Calculated properties

AlSiCN (Pmn2_1, No. 31) | r²SCAN | E_form: -0.9 eV per atom
Rh8ZnSi3 (Pm, No. 6), pair: Si Zn | a learned potential | minimum ΔE_swap for one atom pair (MLIP energies and geometries, no DFT relaxation): -0.03 eV | MLIP energy of the most stable alternative ordering relative to the crystal (smallest cells, or any cell if clearly below the crystal, relaxed with the MLIP but not DFT): -5 meV/atom
Pb4MgSe5 (C2/m), temperature: 600, bands: hse06 | Boltzmann transport at a constant relaxation time (r2SCAN's bands fitted to HSE06's, with spin-orbit coupling) | Seebeck coefficient S at 600 K and zero doping: 51 uV/K
Cs3AlCH2Te2 (Pbca) | r²SCAN | magnetic moment: 0.0 μB/atom
Zn2Sn2Sb3As (C2, No. 5), (110) slab | r2SCAN+rVV10 (remark: may be polar) | surface formation energy: 0.7 J/m2
Na5Sr6Mg7 (P-3m1, No. 164) | PBEsol, quasi-harmonic to first order | PBEsol coefficient of linear thermal expansion (CLTE) at 300 K, averaged over the three axes: 29.6 ppm/K | Grüneisen γ (PBEsol, 300 K): 1.26 | PBEsol thermal pressure coefficient at 300 K: 1.51 MPa/K
MgH2 (Cmce) | HSE06+D3 | highest Γ-point phonon frequency without LO–TO splitting (HSE06): 1149 cm-1
Mg3Al13O2 (P-3m1, No. 164), spin-orbit: if heavy | r²SCAN | lowest principal value of ρ_e-ph at 300 K from r2SCAN with any correction for spin-orbit interaction: 5.13 micro-ohm cm | maximum-to-minimum directional resistivity ratio from r2SCAN with any spin-orbit coupling correction: 56.44 | phonon-limited resistivity at 77 K from the Ziman formula (r2SCAN, including any spin-orbit correction): 0.76 micro-ohm cm | temperature coefficient of the phonon-limited resistivity at 300 K (r2SCAN, with any spin-orbit correction): 0.397 % per K | Drude relaxation time at 300 K (r2SCAN, with any spin-orbit correction): 12.8 fs | r2SCAN plasma energy including any spin-orbit correction: 7.08 eV
Lu5AlTeO12 (C2, No. 5) | HSE | calculated minimum direct energy gap: 4.76 eV | calculated band gap including spin-orbit coupling: 4.68 eV | crystal density: 8.64 g cm⁻³ | E_compound − E_competing phases: 24 meV/atom
Cu2ZnGeTe4 (I-42m, No. 121), temperature: 300, bands: hse06, doping: 20 | r2SCAN's bands fitted to HSE06's (with spin-orbit coupling) | E_g used (HSE06+SOC, < 0 for band overlap): 0.20 eV
GeP3 (R-3m, No. 166) | r2SCAN+D4 | rigidity modulus: 41 GPa | Young's modulus of elasticity: 100 GPa
LaBi2 (Cmce, No. 64) | r²SCAN | ω_log (r2SCAN): 7.0 meV | λ × mean-squared phonon energy: 26 meV²
CoBO3 (Pbca, No. 61) | r²SCAN | rigidity modulus: 175 GPa | Young's modulus of elasticity: 433 GPa
Ti2SiN (P6_3/mmc, No. 194) | r²SCAN | bulk modulus K: 194 GPa
YNbO3 (Pca21) | r2SCAN with independent particles and HSE06's gap, where absorption reaches 1 per μm | photon energy at which the absorption coefficient reaches 1 μm⁻¹: 2.25 eV
MnS (P6_3/mmc, No. 194) | HSE | calculated E_g: 2.3 eV
VO (Pmmn), start: r²SCAN | spin-polarised G0W0 from r2SCAN (with PBEsol+U's spin-orbit coupling added) | r2SCAN+G0W0 band gap with SOC: 2.39 eV | CBM spin splitting (G0W0+SOC, r²SCAN starting point): 0.00 eV | position of the lowest empty d state relative to the CBM from r²SCAN-based G₀W₀ with spin-orbit coupling: 0.00 eV
YBi7Au8O24 (Pm) | r²SCAN | E_form: -0.9 eV per atom
Sb4TeS5 (Pmn2_1, No. 31), carriers: electrons | HSE06 with spin-orbit coupling where it matters, at 300 K | density of states effective mass for electrons m_de with the HSE06 hybrid functional: 1.23 m_0
La2ThSc3Bi4Sb2 (C2/m, No. 12) | r²SCAN | bulk modulus K: 62 GPa
Sr6Bi3O (Cmc2_1, No. 36) | r2SCAN+rVV10 | E_form: -1.4 eV per atom
ZrPtGe (F-43m) | r²SCAN | magnetic moment: 0.0 μB/atom
beta-RuP4 (P-1), temperature: 600, bands: hse06, carriers: holes, doping: 19 | strained cells' stresses (r2SCAN) | longitudinal modulus used as AMSET input: 312 GPa
AlAsO4 (Cmmm, No. 65), temperature: 300 | r²SCAN | r2SCAN-BTE phonon thermal conductivity at 300 K, maximised over all directions: 69.15 W/(m·K) | directionally averaged lattice thermal conductivity κ_l at 300 K for a monoisotopic composition (Peierls–Boltzmann equation, r2SCAN): 49.08 W/(m·K) | four-phonon contribution to the total scattering rate of heat-carrying phonons at 300 K (BTE, r2SCAN): 3.3 % | thermal-conductivity-weighted median phonon mean free path at 300 K from r2SCAN BTE calculations: 67.0 nm | κ_L along a at 300 K (BTE, r2SCAN): 25.68 W/(m·K) | lattice thermal cond. κ_latt ∥ b (T = 300 K, r2SCAN, Boltzmann eq.): 52.11 W/(m·K)